{"compound": "β-Ga2O3", "system": "H interstitial complexed with a N atom occupying an O lattice site, charge +1, spin 1/2, on the O site with 3 Ga at a mean 1.87 Å, about C1 symmetry, nucleus: Ga with 3 O at 1.83 to 1.87 Å and 1 N at 1.89 Å, 1.89 Å from the atom with the most spin", "method": "HSE", "remark": "this charge is never the stable one; the isotropic part lacks core polarization", "gallium-69 contact hyperfine constant [MHz]": -120, "dipolar hyperfine coupling T(⁶⁹Ga) (A∥ = A_iso + 2T) [MHz]": 2.81}
{"compound": "wurtzite GaN", "system": "As atom occupying a N lattice site, charge +1, spin 1/2, about C1 symmetry, nucleus: Ga with 3 N at 1.92 to 1.93 Å and 1 As at 2.29 Å, 2.29 Å from the atom with the most spin", "method": "r²SCAN on HSE06 geometries", "remark": "the isotropic part lacks core polarization; in a test radical the isotropic part was over 25% off the all-electron value", "gallium-69 contact hyperfine constant [MHz]": -41.8, "dipolar hyperfine coupling T(⁶⁹Ga) (A∥ = A_iso + 2T) [MHz]": -2.03}
{"compound": "ZnGaInO4", "space_group": "#10", "system": "oxygen–gallium divacancy, Ga and Zn ordered in rows, charge 0, spin 1/2, on the O site with 2 Ga and 2 Zn at a mean 1.99 Å, about C1 symmetry, nucleus: Ga with 5 O at 1.88 to 2.12 Å, 3.86 Å from the atom with the most spin", "method": "r²SCAN on HSE06 geometries", "remark": "the isotropic part lacks core polarization; in a test radical the isotropic part was over 25% off the all-electron value", "gallium-69 contact hyperfine constant [MHz]": -14.8, "dipolar hyperfine coupling T(⁶⁹Ga) (A∥ = A_iso + 2T) [MHz]": 1.48}